Simulation summary

1. HgCdTe$_2$ (I-42d): HSE06 calculated least direct gap 0.69 eV, calculated band gap with spin-orbit coupling 0.39 eV
2. MgSiAs$_2$ (C222): r²SCAN formation energy -0.39 eV/atom
3. Ba5Sb3 (P63/mcm): r2SCAN with the gap of HSE06, with independent particles film's extinction coefficient k at 365 nm 1.85, film's refractive index n at 365 nm 2.55
4. Hg$_8$Mo$_3$O$_{13}$ (P2/c): r2SCAN+rVV10 formation energy -1.24 eV/atom
5. ScCo$_2$In (Fm-3m), (210) slab: r²SCAN surface energy 1.80 J/m2
6. HfO$_2$ (Pbca): r²SCAN density 8.93 g/cm³, energy above competing phases 44 meV/atom, cohesive energy 7.77 eV/atom; vs experiment: HfO2 (monoclinic, P21/c): cohesive energy = 7.6959 eV per atom (0 K); HfO2 (phase not stated): density = 10.2 g/cm³
7. CaPt$_2$Si$_2$ (I4/mmm): r²SCAN density 9.28 g/cm³, energy above competing phases 52 meV/atom, cohesive energy 5.52 eV/atom, states at Fermi level 0.47 per eV per atom
8. Ba6Sn2OS (P21/c): r²SCAN density 4.94 g/cm³, energy above competing phases 42 meV/atom, cohesive energy 3.94 eV/atom